| compound | symmetry | system | functional | remark | result |
|---|---|---|---|---|---|
| a free-standing (-111) film of 5 cation layers cut from monoclinic (P21/c) Hf0.5Zr0.5O2 | - | Hf and Zr in alternate planes, with 1 HCl taken up on each face per 44 Å² cell | r2SCAN+rVV10 | not checked against measurements | surface energy (mean of both faces, relative to the crystal and free HCl at 0 K) 0.63 J/m²; energy relative to the bulk monoclinic (P21/c) phase and free HCl at 0 K 172.8 meV per cation; energy change from the bare film (per HCl taken up, negative if favorable) -2.193 eV |
| freestanding (010)-oriented monoclinic ZrO₂ (P21/c) thin film with a thickness of 6 cation layers | - | 2 HF(ads) per side per cell, cell area 27 Å² | LDA on r2SCAN+rVV10 geometries | not checked against measurements | surface energy (mean of both faces, relative to the crystal and free HF at 0 K) -1.09 J/m²; energy relative to the bulk monoclinic (P21/c) phase and free HF at 0 K -302.9 meV per cation; energy change from the bare film (per HF taken up, negative if favorable) -2.230 eV |
| free-standing (001) slab of polar orthorhombic (Pca21) HfO₂ with 3 cation layers | - | polarization along c, 1 F⁻ adsorbed on the positive surface and 1 O replaced by F on the negative surface per 26 Å² cell | LDA on r2SCAN+rVV10 geometries | not checked against measurements | surface energy (mean of both faces, relative to the crystal and free HF and H2O at 0 K) 1.23 J/m²; energy relative to the bulk monoclinic (P21/c) phase and free HF and H2O at 0 K 720.2 meV per cation; energy of the crystal that it was cut from relative to the bulk monoclinic (P21/c) phase 48.6 meV per cation; energy change from the bare film (per pair of charges put on the faces, taking up HF and giving off H2O, negative if favorable) -4.313 eV; vacuum level at the polarization's positive face minus that at its negative face -1.26 eV |
| unsupported w-AlN(11-20) film (P6_3mc, 10 cation layers) | - | 3 H₂O(ads) per side per cell, cell area 27 Å² | LDA on r2SCAN+rVV10 geometries | the same calculation in r2SCAN+rVV10 missed its lab check | surface energy (mean of both faces, relative to the crystal and free H2O at 0 K) -2.63 J/m²; energy change from the bare film (per H2O taken up, negative if favorable) -2.895 eV |
| unsupported ultrathin film of alpha-phase Al₂O₃ (corundum, R-3c) consisting of 3 cation layers parallel to (01-12) | - | clean slab, indexed to a 4.8 × 4.8 × 13.0 Å bulk cell | LDA on r2SCAN+rVV10 geometries | not checked against measurements | surface energy (mean of both faces) 2.40 J/m²; energy relative to the bulk α (corundum, R-3c) phase 1214.8 meV per cation; magnitude of the difference between its faces' vacuum levels 1.77 eV |
| WAl5 | P6322 | (10-12) surface, outer planes as cut: AlW/Al2/Al2/Al2 at depths of 0.0/0.5/1.0/1.5 Å | optB88-vdW//rev-vdW-DF2 | not checked against measurements | surface energy (at mid-range chemical potentials) 2.03 J/m² |
| rhodium monosilicide(001) slab | Pnma | outer planes as cut: Rh/Rh/Si/Si at depths of 0.0/0.6/1.5/2.3 Å, axes: 5.6 × 3.1 × 6.4 Å | rev-vdW-DF2 | not checked against measurements | surface energy (at mid-range chemical potentials) 2.97 J/m²; surface energy (Si-poor limit) 2.50 J/m²; surface energy (Si-rich limit) 3.43 J/m² |
| CuAl2 | I4/mcm | (111) surface, outer planes as cut: Al/Al2/Al/Cu2 at depths of 0.0/0.6/1.2/1.4 Å, axes: 6.0 × 6.0 × 4.9 Å | r2SCAN+rVV10//rev-vdW-DF2 | not checked against measurements; in this method the crystal is unstable against its neighbouring phases | surface energy (at mid-range chemical potentials) 1.45 J/m² |